DFT results

## RuCl2(CO)3_ads → RuCl(CO)3_ads + Cl_ads on aluminum-terminated RuAl(100)
RPBE//rev-vdW-DF2 results
remark: this method puts whole depositions too far uphill
ΔEr (each adsorbed species calculated separately): -0.54 eV

## α-PbO2-type TiO2 with 1 C for Ti in 8 formula units, stress-free, space group P1
HSE06 on r²SCAN+rVV10 geometries results
remark: not checked against measurements; the α-PbO2-type cell's phonons weren't tested
calculated band-gap energy: 4.18 eV

## hydroxylated m-ZrO2(-111) slab carrying 4.5 bridging OH per nm², reaction O-H* + HfI4 → O-HfI3* + HI, in-plane cell area 1.33 nm², pressure of the gas 10 Pa
transition-state theory on r²SCAN+rVV10 results
remark: not checked against measurements; other bonds change too
activation energy from the local Arrhenius slope for gaseous product desorption at 250 °C: 0.51 eV
log10 of the pre-exponential factor for product desorption in s⁻¹ at 250 °C: 15.2
lg(k_des/s⁻¹) for gaseous product desorption, T = 250 °C: 10.3

## the gas-phase dissociative ionization e⁻ + TeCl → Te + Cl⁺ + 2 e⁻
ωB97M-V//ωB97X-D3(BJ) results
remark: not checked against measurements
thermodynamic threshold (T = 0 K): 15.64 eV

## Rb–Bi pair (neutral atoms, isolated), lowest-energy state found, zero impact parameter, as a function of c.m. collision energy
scalar-relativistic CCSD(T) results
remark: not checked against measurements
turning-point distance for a collision energy of 300 eV: 0.993 Å
turning-point distance for a collision energy of 1000 eV: 0.734 Å
turning-point distance for a collision energy of 3000 eV: 0.530 Å

## Mo(N(CH3)2)3 adsorbed on Mo(110)
RPBE//rev-vdW-DF2 results
remark: the same calculation in rev-vdW-DF2 missed its lab check
E_form using solid Mo and CH4, NH3 and H2 gases as references: 6.55 eV

## amorphous SiO2 with 4.1 OH per nm², reaction O-H* + MoO2Br2 → O-MoO2Br* + HBr, 1.45 nm² cell, gas at 10 Pa
transition-state theory on optB88-vdW//r²SCAN+rVV10 results
remark: r2SCAN+rVV10 missed its lab check on sticking probabilities; one patch of a glass that a learned potential made; the slab has a lower form
log10(net TOF / s⁻¹) at 150 °C, without competing reactions: -0.9
log10(net TOF / s⁻¹) at 250 °C, without competing reactions: -1.0
log10(net TOF / s⁻¹) at 350 °C, without competing reactions: -1.1
log10(net TOF / s⁻¹) at 450 °C, without competing reactions: -1.1

## gas-phase dissociative electron attachment e⁻ + n-C3F7 → C3F6 + F⁻, parent molecule: heptafluoropropyl radical
r²SCAN-D4//ωB97X-D3(BJ) results
remark: not checked against measurements
thermodynamic threshold (T = 0 K): -0.57 eV

## InGaZnO4 (amorphous, low density, 5.53 g/cm³), Ga atom (bonded to 4 O; 3.14 Å from the defect) at an O vacancy holding two H (charge +2; as one H on metal and a hydroxyl; the missing O was bonded to 1 In and 2 Ga; nearest metals Ga at 1.7 Å, In at 2.2 Å, Ga at 2.5 Å, Zn at 3.0 Å and Ga at 3.5 Å)
DFT-r2SCAN results
remark: not checked against measurements; a learned potential made the glass; without the cell's charged background, about 0.2 eV higher per unit of positive charge; with the core hole its sign may differ
initial-state Ga 1s core-level shift (CLS) from the mean Ga binding energy in the defect-free film: 0.04 eV
Ga 1s binding energy shift in the initial-state approximation, relative to the same atom without the defect: 0.06 eV

## α-Al2O3 (space group R-3c), vacancy of Al, charge -1, spin 1, about C1 symmetry, nucleus: Al with 6 O at 1.82 to 1.97 Å, 1.93 Å from the atom with the most spin
DFT-HSE06 results
remark: the isotropic part lacks core polarization
smallest-magnitude principal value of the ²⁷Al hyperfine tensor: -10.1 MHz
principal ²⁷Al hyperfine coupling of second-largest magnitude: -12.1 MHz
largest-magnitude principal value of the ²⁷Al hyperfine tensor: -12.1 MHz

## a free-standing (110) film of 12 cation layers cut from polar orthorhombic (Pca21) HfO2, polar axis c, bare
r²SCAN+rVV10 results
remark: not checked against measurements
polar displacement in the middle of the film as a fraction of the bulk value, along the bulk displacement direction: 100 %
magnitude of the in-plane relative cation–anion displacement in the middle of the slab: 0.287 Å
abs. OOP polar displacement, cations vs. anions, film center: 0.000 Å

## monoclinic (P21/c) Hf0.5Zr0.5O2 with N on 1.56% of the anion sites and F on 1.56% of the anion sites, unstressed, disorder represented by a single Hf16Zr16O62NF quasirandom cell
r²SCAN+rVV10 results
unit-cell angle β: 99.3 degrees
V/N_cation: 34.74 Å3

## the gas-phase silylation TaI5 + SiH4 → Ta(SiH3)I4 + HI
ωB97M-V//ωB97X-D3(BJ) results
remark: not checked against measurements
heat of reaction ΔH at 298 K: 92.1 kJ mol⁻¹
ΔG of reaction at 100 °C and 1 bar: 84.3 kJ mol⁻¹
ΔG of reaction at 200 °C and 1 bar: 81.9 kJ mol⁻¹
ΔG of reaction at 300 °C and 1 bar: 79.3 kJ mol⁻¹
ΔG of reaction at 400 °C and 1 bar: 76.6 kJ mol⁻¹

## gaseous Co(OAc)2, name: bis(acetato)cobalt
ωB97X-D3(BJ) results
central atom–ligand distance d(Co–O): 2.024 Å
smallest ∠(O–Co–O): 65 degrees
widest angle at cobalt between two Co–O bonds: 136 degrees

## loss of one I atom from adsorbed SiI4 to the surface, forming SiI3* and I*, on Si-terminated MoSi2(112) in the tetragonal phase
rev-vdW-DF2 results
remark: the saddle is mainly another motion than the bond's breaking
length of the breaking I-Si bond in the transition state: 3.12 Å
transition-state imaginary-mode wavenumber with immobile slab atoms, sign dropped: 33 1/cm
net Bader charge of the adsorbate at the transition state: -0.81 e
ZPVE correction to the forward barrier height: 0.00 eV

## the product complex of the gas-phase ligand exchange Al(CH3)2Cl + Zn(C2H5)2 → Al(C2H5)(CH3)2 + Zn(C2H5)Cl, singlet
PBE0-D3(BJ)//ωB97X-D3(BJ) results
remark: not checked against measurements
298 K enthalpy referenced to the isolated reactants: -71.4 kJ mol⁻¹

## gaseous SiF3Cl, name: chlorotrifluorosilane
ωB97M-V//ωB97X-D3(BJ) results
Cl 3p character of the vertically ionized orbital: 90 %
F 2p character of the vertically ionized orbital: 8 %
rms radius of the orbital vacated by ionization without geometry relaxation: 1.3 Å

## bilayer of MoSSe (S-Mo-Se from the bottom) on WSe2 sliding from AbA BcB to AbA CaC stacking, stacking listed bottom to top, anions in uppercase, layers strained to a common in-plane lattice constant
optB86b-vdW results
remark: not checked against measurements; sensitive to the choice of valence shells
interlayer binding energy (in AbA BcB stacking): 25.62 meV/Å²
sliding barrier (out of AbA BcB stacking): 20.99 meV per unit cell
sliding barrier per area (out of AbA BcB stacking): 2.280 meV/Å²
sliding barrier Eb from the AbA CaC state: 12.75 meV per unit cell
peak interlayer shear stress (out of AbA BcB stacking): 581 MPa

## B1 MgO, Cr_{i}
DD-RSH-CAM results
remark: a lower state may be missing; the guest may have taken a host atom's site; this method missed its lab check on levels
zero-phonon line for electron capture in charge state +3: 4.57 eV
Franck-Condon shift dFC for capture of an electron by a center of charge +3: 2.01 eV
⟨ħω⟩ (e⁻ capture, initial q = +3): 77 meV
lower-bound Huang-Rhys factor for capture of an electron by the defect with charge +3: 26.1
classical ΔEb for nonradiative electron capture at charge +3: 0.82 eV
free-to-bound emission peak (radiative electron capture, initial q = +3): 2.56 eV

## amorphous Ga-Zn oxide (Ga:Zn = 1:1), O atom (neighbours Ga at 1.83 Å (which has 4 O), Ga at 1.92 Å (5 O), Zn at 1.93 Å (5 O)), defect-free, quenched sample 1
r²SCAN ΔSCF results
remark: not checked against measurements; a learned potential made the glass
O 1s core-level shift (CLS) from the mean O binding energy in the pristine film: -0.26 eV

## wurtzite AlN:Si with 6.25% cation-site substitution and 2.08% of cation sites vacant for charge compensation, unstressed, disorder represented by a single Al44Si3N48 quasirandom cell
DFT-r2SCAN results
remark: the same calculation in r2SCAN+rVV10 missed its lab check
thickness-mode electromechanical coupling coefficient kt²: 6.5 %

## polar Pca2₁ phase of ZrO2 with 6.25 cat.% Sr and compensating vacancies on 3.12% of O sites, the Sr filling adjacent cation planes perpendicular to b in turn, variable-cell relaxation to zero stress, Zr30Sr2O62 supercell
DFT-PBEsol results
remark: not checked against measurements
tr(ε∞)/3: 5.36

## dissociation of adsorbed AlHCl2 into adsorbed AlHCl and Cl on Ru(0001)
rev-vdW-DF2 results
remark: this method puts whole depositions too far uphill
ΔEr (each adsorbed species calculated separately): -0.36 eV

## an isolated pair of neutral Rb and Tc atoms, lowest electronic state found, spin-unrestricted
scalar-relativistic r²SCAN results
expectation value of the total spin-squared operator S² at r = 1.4 Å: 2.01
expectation value of the total spin-squared operator S² at r = 1.5 Å: 2.01
expectation value of the total spin-squared operator S² at r = 1.6 Å: 1.00
expectation value of the total spin-squared operator S² at r = 1.8 Å: 1.00
expectation value of the total spin-squared operator S² at r = 2 Å: 2.19
expectation value of the total spin-squared operator S² at r = 2.2 Å: 6.05